DFT results

The initial uptake of HfCl4 after the inhibitor 2,2,6,6-tetramethyl-3,5-heptanedione (enol) (100 Pa; a full layer wherever it stays) on bare tungsten(110) versus amorphous SiO₂, OH coverage 4.1 nm⁻² (under 10 Pa of precursor) was studied in transition-state theory on optB88-vdW//r2SCAN+rVV10 (no better than guessing on published processes) (remark: r2SCAN+rVV10 missed its lab check on sticking probabilities; first steps on ideal surfaces, not a film's selectivity; one patch of a glass that a learned potential made; the slab has a lower form; this approach missed its lab check on selectivity; uptake on SiO2 is rough; uptake on W(110) is rough), where its log10 of the uptake rate ratio of W(110) to SiO₂ at 150 °C equals -8.0.
Within HISS + transition-state theory with a kT/h prefactor, a Si dangling bond (backed by three Si, a centre of the Pb family) near the interface of Si₄O₅N₂/Si(001) (0.9 Å into the Si from interface 1, total charge +1, reaction: Si-H → bare Si + H in a nearby bond) (remark: one path at one site in one model; the products have a lower arrangement; the same calculation in HSE06 missed its lab check) is found to have a log10 kr (s⁻¹, ZPE-corrected, T = 125 °C) of 6.8 and a log10 kr (s⁻¹, ZPE-corrected, T = 400 °C) of 9.5.
The reaction Si-O + HCl → Si-Cl + H-O of one molecule with one Si-O bond in H-free amorphous silicon oxycarbide with 9 at.% C (Si₄₂C₁₀O₆₄ model) (at one Si–O–Si linkage of 92°, 1.65 Å breaking bond selected for a low-energy saddle point, target Si bonded to 3 O and 1 C, leaving O to 2 Si) was studied in r2SCAN+rVV10 (remark: this method missed its lab check on reaction energies; the glass is a bond-switching model), where its change in Gibbs free energy on reaction at 1 bar per gaseous species and 25 °C equals 0.19 eV, its change in Gibbs free energy on reaction at 1 bar per gaseous species and 400 °C equals 0.74 eV and its change in Gibbs free energy on reaction at 1 bar per gaseous species and 900 °C equals 1.45 eV.
a free-standing (110) slab of tetragonal (P42/nmc) ZrO₂ with 6 cation layers (symmetry-constrained bare slab at +1.5% biaxial strain, indexed to a 3.6 × 3.6 × 5.2 Å cell) was studied in r2SCAN on r2SCAN+rVV10 geometries (remark: not checked against measurements; keeps its phase only while its symmetry is held), where its γ_surf (mean of both faces, relative to the equally strained crystal) equals 2.0 J m-2, its E − E_bulk(monoclinic P21/c, unstrained) equals 650.6 meV per cation and its abs(E_vac(top face) − E_vac(bottom face)) equals 0.00 eV.
Within HSE06, B_Te in rhombohedral Bi₂Te₃ (R-3m, no. 166) (Wyckoff site 6c, coordinated by 3 Bi and 2 Te at an average distance of 3.36 Å, chemical potentials set to those of the pure elements) (remark: not checked against measurements) is found to have a defect formation energy E^f for a mid-gap Fermi level of 3.75 eV, a stable charge state q at midgap EF of -1 e, a formation energy E_f of the defect with charge +3 for a Fermi level at the top of the valence band of 2.74 eV and a formation energy E_f of the defect with charge -1 for a Fermi level at the top of the valence band of 4.17 eV.
the gas-phase ion-pair formation e⁻ + PtCl2(CO) → PtCl(CO)⁺ + Cl⁻ + e⁻ was studied in B2GP-PLYP-D3(BJ)//ωB97X-D3(BJ) (remark: not checked against measurements), where its thermochemical onset at 0 K equals 8.86 eV.
The reaction [C4H4N]* + HfCl4 → Cl* + [C4H4N]HfCl3* at a full inhibitor layer of pyrrole (bound by pyrrole → C4H4N* + ½ H2; 4.0 per nm²) on clean Cu(111) surface (1.48 nm² supercell) was studied in r2SCAN+rVV10 (remark: an unconfirmed saddle), where its Bader charge of the reacting Cu atom at the transition state equals 0.06 e, its Bader charge of the reacting N atom at the transition state equals -1.33 e, its Bader charge of the reacting Hf atom at the transition state equals 2.43 e and its Bader charge of the reacting Cl atom at the transition state equals -0.61 e.
Within HSE06, Se_O in quartz (SiO₂) (P3₂21, no. 154) (net spin moment: 1 μB for charge -1, 0 μB for charge -2, metastable defect configuration for charge -2) (remark: one charge is never the lowest (negative U); it has rearranged away from the named sites; one vibration describes it poorly; such values missed their lab check) is found to have a Huang-Rhys parameter for charge state -1, from the relaxed geometry of charge state -2 of 160, an effective vibrational energy ħΩ of the charge -1 state along the -1/-2 configuration coordinate of 18 meV, a Huang-Rhys parameter for charge state -2, from the relaxed geometry of charge state -1 of 72, an effective vibrational energy ħΩ of the charge -2 state along the -1/-2 configuration coordinate of 21 meV and a 0 K emission peak width (FWHM) for capture of a VBM hole by the -2 charge state of 0.51 eV.
Within HSE06 + one-dimensional multiphonon theory, Pt on Si's site next to interstitial Na in diamond cubic Si (Fd-3m) (net spin 1 μB at charge 0 and 0 μB at charge -1) (remark: the spin is unsure; such values missed their lab check badly, and real capture can be far faster) is found to have an electron capture cross-section σn at 300 K via direct multiphonon emission, defect charge q = 0 before capture of 1.2e-15 cm², an electron capture cross-section σn at 150 K via direct multiphonon emission, defect charge q = 0 before capture of 9.7e-16 cm², an electron capture cross-section σn at 450 K via direct multiphonon emission, defect charge q = 0 before capture of 1.3e-15 cm², a Cn (300 K, direct multiphonon capture, defect charge q = 0 before capture) of 2.6e-08 cm³/s and a thermal activation energy of σn near 300 K, electron capture at q = 0 of 0.00 eV.
Within RPBE//rev-vdW-DF2, CHCHCHCHCHC(a) → CHCCHCHCHC(a) + H(a) on the (110) face of CsCl-prototype RuSi terminated by both Ru and Si (remark: the barrier may be too low, as DFT didn't follow the whole path) is found to have a reaction barrier measured from the adsorbed reactant of 0.80 eV.
Within r2SCAN+rVV10, the reaction Si-H + HBr → Si-Br + H2 of one molecule with one Si-H bond in amorphous Si₄₄N₆₂H₂₆ (a model of SiN:H at 20 at.% H concentration) (averaged over 3 representative bonds) (remark: this method missed its lab check on reaction energies; the glass is a bond-switching model; many such bonds gave no path) is found to have a net reaction energy (zero at infinitely separated molecule and glass, byproduct evolved as free gas, exothermic negative) of 0.02 eV.
Within PBEsol, S substituting for Si at the coincidence interface of tetragonal MoSi2(110) with Ti(0001) (0.71 nm² of interface per solute atom, supercell with 4:9 surface cells, rotation angle 0.1°, in-plane strains in Ti of 2.8% and 2.5%) (remark: the same calculation in r2SCAN missed its lab check; an idealized interface, with no sites tried inside the Ti; a lower structure may exist; a lower, rearranged form isn't counted; the conductor would break within itself first) is found to have a free-surface minus interface segregation energy per solute atom (Rice-Wang, negative = embrittling), with the solute on the MoSi₂ fracture surface of -0.25 eV.
Al(iPr-amd)(CH₃)* → Al(CH₃)* + iPr-amd* on Al/Co-terminated CoAl(110) (iPr-amd: N,N'-diisopropylacetamidinate) was studied in RPBE//rev-vdW-DF2 (remark: this method puts whole depositions too far uphill), where its reaction energy for separately adsorbed reactants and products equals 0.44 eV.
The reaction [C2H3O2]* + MoCl5 → Cl* + [C2H3O2]MoCl4 at a full inhibitor layer of acetic acid (bound by AcOH + NH2* → C2H3O2* + NH3; 4.3 per nm²) on a-Si₃N₄ slab terminated by NH₂ (4.3 nm⁻²) and NH (4.3 nm⁻²) (1.16 nm² supercell) was studied in optB88-vdW//r2SCAN+rVV10 (remark: not checked against measurements; its edge-sharing tetrahedra may be unusually reactive; one patch of a glass that a learned potential made; the slab has a lower form), where its ΔE, separated reactants → adsorbed products equals -0.50 eV and its reaction energy from the separated reactants to the separated products equals 0.05 eV.
Within HISS, V_O in a-In-Ga-Zn-O (In:Ga:Zn = 4:1:1) (174-atom cell, configuration 5, Fermi energy at the conduction band edge, ½O₂ reference) (remark: a learned potential made the glass; not checked against measurements; corrected for the glass's own relaxation) is found to have a formation energy of the most favorable site in the +2 charge state of 2.69 eV.
Within HSE06, La_Al in cubic AlSb is found to have a distance between La and its nearest neighbor Sb in the 0 charge state of 2.98 Å and a Δr(La) from the lattice site, q = 0 of 1.48 Å.
The band of the bend of CH bonded to three Si (4 modes per cell) at the reacting site before the step H* + H* → H2(g) (at two neighbouring atoms of a step's edge (C-H and C-H); with very narrow terraces) on (0001)-oriented 4H-SiC with bilayer surface steps and an adlayer of H (cell area 2.6 nm²) was studied in r2SCAN+rVV10, where its harmonic wave number of the lowest-energy mode in the band equals 947 1/cm, its highest harmonic frequency in the band equals 983 1/cm, its harmonic vibrational wavenumber for light polarised along the surface normal equals 983 1/cm and its harmonic wavenumber for an electric field parallel to the surface equals 955 1/cm.
Within DD-r2SCAN, Sb_C in C (Fd-3m, no. 227) (ground-state configuration in each charge state) is found to have a (+/0) thermodynamic transition level above the valence band edge of 5.33 eV, a ∂(ε(+1/0) − E_VBM)/∂P of 5 meV/GPa and a pressure coefficient of the (+1/0) transition level relative to the conduction band, as depth below the CBM of 1 meV/GPa.
Within r²SCAN, a vacancy of Ga next to interstitial H in InGaZnO4 (P2/m) (Ga and Zn ordered in rows, charge -2) is found to have a Q_Zn (Bader, single atom at r = 3.2 Å from the defect centre) of 1.35 e, a Q_Zn (Bader, single atom at r = 3.3 Å from the defect centre) of 1.34 e, a Q_In (Bader, single atom at r = 3.4 Å from the defect centre) of 1.92 e, a mean Bader charge on 2 O atoms at 3.6 Å from the defect centre of -1.29 e, a mean Bader charge on 2 Zn atoms at 3.7 Å from the defect centre of 1.32 e and a mean Bader charge on 2 O atoms at 4.1 Å from the defect centre of -1.32 e.
CH₃CHCH₂/Mo(110) was studied in optB88-vdW//rev-vdW-DF2 (remark: the same calculation in rev-vdW-DF2 missed its lab check on binding energies), where its harmonic ΔG_ads at 200 °C, 10 Pa equals -0.35 eV, its harmonic ΔG_ads at 300 °C, 10 Pa equals -0.08 eV and its harmonic ΔG_ads at 400 °C, 10 Pa equals 0.19 eV.
Ge on P's site in zinc-blende BP (F-43m) (charge -1) was studied in HSE06, where its direction-independent on-site spring constant k of germanium equals 21.3 eV/Å².
Within harmonic transition-state theory on rev-vdW-DF2, SiFI₃* → SiI₃* + F* on the Si-terminated TaSi₂(10-12) surface (remark: this method missed its lab check on barriers; the path may rise further; only an estimate, as no saddle converged; further bonds break past the saddle) is found to have a log10 kf(200 °C) in s⁻¹ of 8.2, a log10 kf(300 °C) in s⁻¹ of 8.9, a log10 kf(400 °C) in s⁻¹ of 9.4, a log10(k_rev/s⁻¹) at 300 °C, per site at unit coverages of 0.3 and a log10 of the reactive sticking probability at 300 °C of -3.1.
interstitial C at the coincidence interface of B20 CoSi(001) with Ta-terminated WC-type TaN(0001) (1 solute per 1.54 nm², 8:21 surface unit cell match, twist angle 0°, TaN strain -0.5% and -1.5%) was studied in r²SCAN (remark: not checked against measurements; an idealized interface, with no sites tried inside the TaN; the host has moments that may be an artifact; the interface was relaxed in a higher electronic state; a lower, rearranged form isn't counted; the conductor would break within itself first), where its E_seg^FS, interstitial solute from bulk CoSi to the TaN fracture surface (negative = bound) equals -4.80 eV.
Within r2SCAN+rVV10, wurtzite AlN with Zn on 8.33% of the cation sites and Si on 8.33% of the cation sites ((0001) film at -1% biaxial strain, one quasi-random Al40Zn4Si4N48 cell, single domain) (remark: not checked against measurements) is found to have a C11 of 415 GPa, a C12 of 154 GPa, a C13 of 110 GPa, a C33 of 409 GPa and a C44 of 113 GPa.
Within DD-r2SCAN, the As_N–Hᵢ complex in wurtzite GaN (net spin moment: 1 μB for charge 0, 0 μB for charge -1, metastable defect configuration for charge 0) (remark: one charge is never the lowest (negative U)) is found to have a total mass-weighted distortion ΔQ (0/-1) of 1.87 amu^½ Å and a largest shift in atomic position between the relaxed 0 and -1 charge states of 0.19 Å.
the gas-phase dissociative electron attachment e⁻ + InMe2(SMe) → InMe2⁻ + SMe was studied in r2SCAN-D4//ωB97X-D3(BJ) (remark: not checked against measurements), where its thermochemical onset at 0 K equals 1.83 eV.
the gas-phase dissociation GeMeI2 → GeMeI + I was studied in B2GP-PLYP-D3(BJ)//ωB97X-D3(BJ) (remark: not checked against measurements), where its bond dissociation energy (BDE) at 0 K equals 1.54 eV.
Pca2₁ Hf₀.₅Zr₀.₅O₂ with 6.25% V on cation sites and 3.12% N on anion sites (fully relaxed, one Hf₁₅Zr₁₅V₂O₆₂N₂ special quasirandom structure (SQS), single-domain, x_1 along the long axis and x_3 along P, with P referenced to fluorite) was studied in r2SCAN+rVV10, where its clamped-ion component C33 of the elastic tensor equals 438 GPa.
KAu₄In₂ (I4/mcm, no. 140) (after r2SCAN structural relaxation) was studied in r²SCAN, where its ρ₀λ product along a (constant mean free path approximation) equals 29.0 ×10⁻¹⁶ Ω m², its (ρ₀λ)_c, constant mean free path equals 10.4 ×10⁻¹⁶ Ω m² and its ρ×λ figure of merit (constant mean free path, from the isotropic average of the conductivity tensor) equals 18.1 ×10⁻¹⁶ Ω m².
Within ωB97X-D3(BJ), gaseous SbF2⁺ (singlet, cation of: antimony difluoride) is found to have a Hirshfeld charge q(Sb) of 1.27 e and a Hirshfeld charge per F atom of -0.14 e.
the reaction CHCO* → CHC* + O* on Co(0001) was studied in RPBE//rev-vdW-DF2 (remark: not checked against measurements), where its reaction energy for separately adsorbed reactants and products equals -0.21 eV.
Within scalar-relativistic PBE0, the Si + Zn system (two neutral atoms in free space) (lowest-lying state found, central collision (b = 0), energy in the centre-of-mass frame) (remark: not checked against measurements) is found to have a minimum internuclear distance at a collision energy of 1000 eV of 0.4663 Å and a minimum internuclear distance at a collision energy of 3000 eV of 0.3115 Å.